Calculated properties

The band of the wag of CH2 bonded to C and Si (one mode per cell) at the reacting site after the step O-H* + Si(nPr)Cl3 → O-Si(nPr)Cl2* + HCl on a-SiO₂ surface at a coverage of 4.1 OH/nm² (1.5 nm² surface cell) was studied in r2SCAN+rVV10 (remark: not checked against measurements; one small patch, and a learned potential made the glass; the product may have lower forms), where its infrared intensity (per cell, field normal to the surface) equals 12 km/mol.

A surface O atom (bonded to Si, and to Si of the adsorbate; level with the adsorbate-free surface's top heavy atom) beside the adsorbed product of the step O-H* + SiMe3(NMe2) → O-SiMe3* + HNMe2 on (111) face of silicon in which each topmost atom carries one OH (θ = 0.87 nm⁻²) was studied in HSE06 ΔSCF on r2SCAN+rVV10 geometries (remark: its lab check passed, but had no case like this; an idealized termination; the product may have lower forms), where its core-level O 1s binding energy (from the vacuum level of the adsorbate-free surface, calibrated to one measured line) equals 535.59 eV.

orthorhombic Ni₃Sn₂ (DFT-r2SCAN optimised structure, b0 < a0 < c0) was studied in r2SCAN + Boltzmann transport with a constant mean free path (remark: not checked against measurements), where its transverse orbital magnetoresistance Δρ/ρ (averaged over three axes, with field times mean free path at 100 T nm) equals 4.6 %, its transverse orbital magnetoresistance Δρ/ρ (averaged over three axes, with field times mean free path at 1000 T nm) equals 84 %, its longitudinal orbital magnetoresistance Δρ/ρ (averaged over three axes, with field times mean free path at 100 T nm) equals 2.3 % and its longitudinal orbital magnetoresistance Δρ/ρ (averaged over three axes, with field times mean free path at 1000 T nm) equals 34 %.

Within rev-vdW-DF2, O replacing one Si atom at a depth of 0.6 Å in Ni-terminated δ-Ni₂Si(100) (lattice constants ordered b < a < c) (remark: this method missed its lab check on pure metals) is found to have a segregation energy (from the like site 3.5 Å deep, negative if this site is favored) of -1.74 eV.